HSE06 hybrid DFT gives an Ag_C center in 4H-CSi [P63mc, no. 186] (4H, hexagonal C site, charge state +3) (remark: from a small supercell, whose images affect the defect strongly) an on-site force constant of Ag (softest direction) of 11.0 eV/Å², an on-site force constant of Ag (intermediate direction) of 11.0 eV/Å² and an on-site force constant of Ag (stiffest direction) of 14.2 eV/Å².